## bare β-Si3N4(0001), reaction AlMe2* → AlMe* + Me* (further dissociation; following AlMe3 → AlMe2* + Me*; the grafted Al is bonded to three N and one Si of the surface), in-plane supercell area of 1.50 nm²
transition-state theory on r²SCAN+rVV10 results
remark: not checked against measurements; a ligand had already left the adsorbed group, unlike in the equation; a lower path may exist; the starting fragment isn't quite the equation's
log₁₀ k at 100 °C (barrier crossing, k in s⁻¹): -3.6
log₁₀ k at 200 °C (barrier crossing, k in s⁻¹): -0.2
log₁₀ k at 300 °C (barrier crossing, k in s⁻¹): 1.9
log₁₀ k at 400 °C (barrier crossing, k in s⁻¹): 3.5

## hydroxylated anatase TiO₂(001) with 4.7 terminal OH/nm², reaction OH* + H2O2 → OOH* + H2O (surface group's replacement), A = 1.28 nm² per surface cell
transition-state theory on HSE06-D3(BJ)//r²SCAN+rVV10 results
remark: not checked against measurements; a higher saddle may lie on the way; the products lie above the transition state
log10 of the rate constant in s⁻¹ from the adsorbed state at 300 °C: 5.6
log10 of the rate constant in s⁻¹ from the adsorbed state at 400 °C: 6.7

## otherwise clean InP(110), reaction CH3* + H* → CH4(g) (recombinative desorption) at two bonded surface atoms (In-CH3 and P-H), 1.47 nm² cell
transition-state theory on HSE06-D3(BJ)//r²SCAN+rVV10 results
remark: r2SCAN+rVV10 missed its lab check on barriers; a higher saddle may lie on the way
log10 k (k in s⁻¹) at 400 °C: -0.4
log10 k (k in s⁻¹) at 550 °C: 2.1
log10 k (k in s⁻¹) at 700 °C: 3.8

## mono-H-terminated diamond(100)-(2×1) with one H per dimer atom, etch step (*C)2(*CH)CH + HF(g) + HF(g) → (*C)2(*CH)CF + HF(g) + H2(g) (HF replacing H, with a second HF as the proton's relay), simulation cell of 1.01 nm²
transition-state theory on rev-vdW-DF2//r²SCAN+rVV10 results
remark: r2SCAN+rVV10 missed its lab check on barriers; the saddle may be that of another motion
log10 of the rate constant in s⁻¹ for reaction from the adsorbed state at 25 °C: -33.4
log10 of the rate constant in s⁻¹ for reaction from the adsorbed state at 250 °C: -13.5
log10 of the rate constant in s⁻¹ for reaction from the adsorbed state at 600 °C: -2.8

## α-cristobalite SiO₂(101) surface with 4.9 single silanol groups/nm², reaction O-SiH2I* + N2O → O-SiHI(OH)* + N2 (oxidant's insertion; following O-H* + SiH2I2 → O-SiH2I* + HI; the grafted Si is bonded to one O of the surface), in-plane supercell area of 1.63 nm²
transition-state theory on HSE06-D3(BJ)//r²SCAN+rVV10 with a ωB97M-V cluster correction results
remark: not checked against measurements
log10 of the rate constant (s⁻¹) for reaction from the adsorbed state at 300 °C: -4.9
log10 of the rate constant (s⁻¹) for reaction from the adsorbed state at 400 °C: -2.3

## OH-covered a-InGaZnO₄ with 6.9 OH sites per nm², reaction O-H* + InMe2(dmp) → O-InMe(dmp)* + CH4 (first ligand exchange; dmp = 3-dimethylaminopropyl), in-plane supercell area of 1.16 nm²
transition-state theory on HSE06-D3(BJ)//r²SCAN+rVV10 results
remark: r2SCAN+rVV10 missed its lab check on barriers; one patch of a glass that a learned potential made
log10 of the rate constant (s⁻¹) for reaction from the adsorbed state at 100 °C: 1.4
log10 of the rate constant (s⁻¹) for reaction from the adsorbed state at 200 °C: 3.6
log10 of the rate constant (s⁻¹) for reaction from the adsorbed state at 300 °C: 5.1
log10 of the rate constant (s⁻¹) for reaction from the adsorbed state at 400 °C: 6.2

## hydroxylated α-Al2O3(0001), with 15.3 bridging OH per nm², reaction O-H* + Pt(MeCp)Me3 → O-Pt(MeCp)Me2* + CH4 (first ligand exchange), 1.37 nm² cell
transition-state theory on HSE06-D3(BJ)//r²SCAN+rVV10 results
remark: r2SCAN+rVV10 missed its lab check on barriers
log10 of the rate constant (s⁻¹) for reaction from the adsorbed state at 100 °C: -16.7
log10 of the rate constant (s⁻¹) for reaction from the adsorbed state at 200 °C: -10.6
log10 of the rate constant (s⁻¹) for reaction from the adsorbed state at 300 °C: -6.7
log10 of the rate constant (s⁻¹) for reaction from the adsorbed state at 400 °C: -3.9

## bare Al(111), reaction Pt(MeCp)Me3 → Pt(MeCp)Me2* + Me* (dissociative adsorption), 1.10 nm² cell
transition-state theory on r²SCAN+rVV10 results
remark: this method missed its lab check on barriers; a barrierless path may exist; a higher saddle may lie on the way; a lower path may exist
log10 of the rate constant in s⁻¹ from the adsorbed state at 100 °C: 10.5
log10 of the rate constant in s⁻¹ from the adsorbed state at 200 °C: 11.1
log10 of the rate constant in s⁻¹ from the adsorbed state at 300 °C: 11.5
log10 of the rate constant in s⁻¹ from the adsorbed state at 400 °C: 11.7